{"compound": "bare TiN(100) slab", "system": "reaction [C4H9S]* + Hf(NMe2)4 → NMe2* + [C4H9S]Hf(NMe2)3 (Hf(NMe2)4 = tetrakis(dimethylamido)hafnium) at a full inhibitor layer of butanethiol (bound by BuSH → C4H9S* + ½ H2; 5.6 per nm²), A = 1.78 nm² per cell", "method": "rev-vdW-DF2//r²SCAN+rVV10", "remark": "not checked against measurements; from a constrained structure, not a true saddle; its electronic state is in doubt; the reference layer relaxed to a lower form", "activation barrier (from the adsorbed state) [eV]": 7.21}
{"compound": "α-cristobalite SiO2(101) with single silanols (one OH per surface Si) at 4.9 per nm²", "system": "reaction O-SiMe3* + Si2Cl6 → O-Si(SiCl3)Cl2* + SiMe3Cl (inhibitor's displacement; following O-H* + SiMe3(NMe2) → O-SiMe3* + HNMe2; the grafted Si is bonded to one O of the surface; SiCl3 = trichlorosilyl), A = 1.63 nm² per surface cell", "method": "ωB97M-V//r²SCAN+rVV10", "remark": "not checked against measurements", "activation barrier (from the adsorbed state) [eV]": 2.83, "transition-state energy (relative to the separated reactants) [eV]": 2.13, "reverse barrier (from the adsorbed products) [eV]": 3.00, "overall barrier (largest rise from any state to a later one, desorption included) [eV]": 2.83}
{"compound": "Si(001)-(2×1):H at an in-plane strain of −3.0%", "system": "reaction H* + H* → H2(g) (recombinative desorption; both atoms leave one Si atom) with both atoms from the first of two neighbouring top atoms that aren't dimerised (SiH-H and SiH-H), A = 2.22 nm² per surface cell", "method": "RPBE//r²SCAN+rVV10", "remark": "r2SCAN+rVV10 missed its lab check on barriers", "activation barrier [eV]": 1.77, "reverse barrier (from the adsorbed products) [eV]": 0.54, "overall barrier (largest rise from any state to a later one, desorption included) [eV]": 1.87}
{"compound": "β-Si3N4(0001) with 6.0 × 10¹⁴ cm⁻² OH and 6.0 × 10¹⁴ cm⁻² NH", "system": "reaction O-H* + Mo(NtBu)2(NMe2)2 → O-Mo(NtBu)(NHtBu)(NMe2)2* (Mo(NtBu)2(NMe2)2 = bis(tert-butylimido)bis(dimethylamido)molybdenum), A = 1.50 nm² per cell", "method": "r²SCAN+rVV10", "remark": "this method missed its lab check on barriers; a lower path may exist; the slab has a lower form", "activation barrier (from the adsorbed state) [eV]": 0.54, "transition-state energy (relative to the separated reactants) [eV]": -0.57}
{"compound": "otherwise clean Si(001)-2×1, with its top layer of Ge", "system": "reaction PH2* → PH* + H* (decomposition of an adsorbed fragment; the group's H moves to a surface Ge atom that is two bonds from its site, and its P atom bonds to a surface Ge atom that is two bonds from its site) at the two atoms of one dimer (Ge-PH2 and Ge-H), 2.36 nm² cell", "method": "rev-vdW-DF2//r²SCAN+rVV10", "remark": "r2SCAN+rVV10 missed its lab check on barriers; a spin crossing wasn't calculated; a state with two lone dangling bonds may have a lower, spin-polarized form", "activation barrier [eV]": 1.31, "reverse barrier [eV]": 0.66}
{"compound": "a-TiO2 with a surface OH coverage of 4.1 per nm²", "system": "reaction SiMe3(NMe2) → SiMe3* + NMe2* (SiMe3(NMe2) = (dimethylamino)trimethylsilane), A = 1.46 nm² per cell", "method": "rev-vdW-DF2//r²SCAN+rVV10", "remark": "r2SCAN+rVV10 missed its lab check on barriers; one patch of a glass that a learned potential made", "activation barrier (from the adsorbed state) [eV]": 0.88, "transition-state energy (relative to the separated reactants) [eV]": -0.11}
{"compound": "bare Mo(110) facet", "system": "reaction W(CO)6 → W(CO)5* + CO* (dissociative adsorption), A = 1.12 nm² per surface cell", "method": "rev-vdW-DF2//r²SCAN+rVV10", "remark": "r2SCAN+rVV10 missed its lab check on barriers", "activation barrier (from the adsorbed state) [eV]": 0.18, "transition-state energy (relative to the separated reactants) [eV]": -4.56, "reverse barrier [eV]": 0.51}
{"compound": "a-HfO2 with a surface OH coverage of 6.7 per nm²", "system": "reaction [C6H6N]* + MoCl5 → Cl* + [C6H6N]MoCl4 at a full inhibitor layer of aniline (bound by aniline + OH* → C6H6N* + H2O; 4.2 per nm²), A = 1.19 nm² per cell", "method": "HSE06-D3(BJ)//r²SCAN+rVV10", "remark": "not checked against measurements; from a constrained structure, not a true saddle; one patch of a glass that a learned potential made; the adsorbed precursor is ionized, so this holds only at about one per cell", "activation barrier (from the adsorbed state) [eV]": 0.74}